HSE06@PBE predicts that ordered Mg0.75Hg0.25O (Cmmm) (biaxially strained by -2.25% in the (100) plane, cell otherwise fixed) has a calculated VBM–CBM gap of 2.30 eV.

PBE+D3(BJ) predicts that SnSeTe (P-6m2) has a DOS within ~0.2 eV of EF of 0.580 states/eV per atom.